vdW-DF-cx predicts that rhombohedral In3Rh4Sc (R-3m) has a V/N of 16.5 Å³ per atom.
HISS predicts that LaCsSe2 (R-3m) has a V/N of 36.1 Å³ per atom.
GFN1-xTB (tight binding) predicts that rhombohedral Pd6Se (R-3m) (uniaxial strain ∥ [1-100]: +1%) has a V/N of 15.7 Å³ per atom.
GGA-PBEsol predicts that orthorhombic ordered Ga0.8Al0.2P0.4As0.6 (Imm2) has a V/N of 21.7 Å³ per atom.
MS-B86bl gives tetragonal HgCu3Au4 (I4/mmm) a V/N of 15.5 Å³ per atom.
GGA-PBEsol gives triclinic WV2SiGe5 (P1) (uniaxial strain ∥ [010]: -3.6%) a V/N of 13.9 Å³ per atom.
GGA-PBEsol gives orthorhombic ZrAg2Rb2Se4 (C222) a V/N of 29.0 Å³ per atom.
mBEEF predicts that orthorhombic Cd3BaO4 (Cmmm) has a V/N of 15.2 Å³ per atom.
r²SCAN predicts that rhombohedral Pd5Co (R32) (biaxially strained by -3% in the (0001) plane) has a V/N of 14.1 Å³ per atom.
r²SCAN predicts that orthorhombic ordered LaHg3Si0.5Ge0.5 (Amm2) has a V/N of 24.1 Å³ per atom.
SevenNet-0 (machine-learned potential) predicts that orthorhombic ordered Al0.2In0.4Ga0.4N (Immm) has a V/N of 11.1 Å³ per atom.
r²SCAN predicts that Pb2Sn3HgTe6 (C2/m) has a V/N of 32.5 Å³ per atom.